First-principles data

With HSE06, we obtain for AlBiO3 (C2/m, #12) (at the lattice parameters of ScBiO3) a calculated smallest valence-to-conduction band gap at the same k-point of 4.674 eV and a reciprocal of the direction-averaged inverse hole effective mass of 1.997 mₑ.
With MN15, we obtain for ordered Ba0.5Sr0.5AuO4 (P1, #1) a calculated smallest valence-to-conduction band gap at the same k-point of 3.991 eV.
Calculations on MgSi2O5 (Cmcm, #63) (at the lattice parameters of MgTi2O5) with PBEsol yield a calculated smallest valence-to-conduction band gap at the same k-point of 3.024 eV.
Calculations on ScAu3O6 (P-1) with AM05 yield a calculated smallest valence-to-conduction band gap at the same k-point of 1.078 eV.
With evGW@r²SCAN, we obtain for 4H-GeC (uniaxial ε_[0001] = -4.5%, ε_⊥ = 0) a calculated smallest valence-to-conduction band gap at the same k-point of 3.995 eV.
Calculations on CB4Cl6O (R3m, #160) ([0001]–[11-20] shear strain: +4.5%) with PBEsol+D3(BJ) yield a calculated smallest valence-to-conduction band gap at the same k-point of 4.073 eV.
With mBEEF, we obtain for Rb2LiI3Br6 (C2/m, #12) a calculated smallest valence-to-conduction band gap at the same k-point of 2.416 eV.
With DSH, we obtain for BaNiO3 (P63mc) (+2.25% biaxial strain in the (0001) plane) a calculated smallest valence-to-conduction band gap at the same k-point of 4.077 eV.